DFT results

CHOH adsorbed on the (111) surface of Ir precovered with 2.5 Me-amd per nm², 1.61 nm² cell, Me-amd: N,N'-dimethylacetamidinate by rev-vdW-DF2 -> nearest surface Ir distance from adsorbate C 2.09 Å, carbon–hydrogen bond length in the adsorbate 1.11 Å, carbon–oxygen bond length in the adsorbate 1.39 Å, oxygen–hydrogen bond length in the adsorbate 0.99 Å